| crystal | system | functional | remark | result |
|---|---|---|---|---|
| cyclo[CH₂CH₂CH₂CH₂CH₂CH]* → cyclo[CH₂CH₂CH₂CH₂CHCH]* + H* on Ir(211) | - | rev-vdW-DF2 | - | C-H distance in the transition state (breaking bond) 1.44 Å; magnitude of the transition state's imaginary frequency (rigid slab) 623 cm-1; net Bader charge on the adsorbate in the transition state 0.02 e; zero-point correction to the forward barrier -0.13 eV |
| bare (100) surface of MgO | etch step Br2(g) → Br (on 1 Mg) + Br (on 1 O) (Br2 breaking its Br-Br bond), lateral cell size: 1.41 nm² | rev-vdW-DF2//r2SCAN+rVV10 | not checked against measurements; the product is barely a minimum | reverse barrier -0.04 eV |